Computed values

| Crystal | Symmetry | Case | Method | Remark | Result |
|---|---|---|---|---|---|
| 4H-carborundum | - | O_C–H_i pair, 4H polytype, charge +1, C1 symmetry, local vibrational mode: the 4th highest of 4, in a phonon gap | r2SCAN | the structure may be metastable in r2SCAN | proportion of the vibrational mode's kinetic energy localised on the oxygen of the defect 0.45; kinetic energy distribution (KED) fraction for one silicon atom 1.76 Å from the defect's oxygen 0.11; kinetic energy distribution (KED) fraction for one silicon atom 1.77 Å from the defect's oxygen 0.07; kinetic energy distribution (KED) fraction for one silicon atom 1.49 Å from the defect's hydrogen 0.02; proportion of the vibrational mode's kinetic energy localised on the hydrogen of the defect 0.02; angle of the mode eigenvector to the crystallographic c axis at the defect's oxygen atom 35 ° |
| diamond cubic elemental silicon | Fd-3m | Au_Si–B_Si pair, charge 0, Cs but nearly C3v symmetry, local vibrational mode: the 2nd highest of 2 | r2SCAN | the ground state's spin is unsure; another spin is lower in r2SCAN | proportion of the vibrational mode's kinetic energy localised on the boron of the defect 0.76; kinetic energy distribution (KED) fraction for one silicon atom 2.06 Å from the defect's boron 0.13; fraction of the mode's kinetic energy on a Si atom 2.05 Å from the defect's B atom (larger fraction of 2 such atoms) 0.06; squared amplitude of the normalised mass-weighted eigenvector on a Si atom 2.05 Å from the defect B, smaller of 2 such values 0.04; angle between ⟨111⟩ and the displacement of the defect B atom 22 ° |